Computed values

the tetragonal Zr5Si3(1 1 1) surface in I4/mcm was studied in DFT-r2SCAN, where its surface energy equals 1.92 J/m².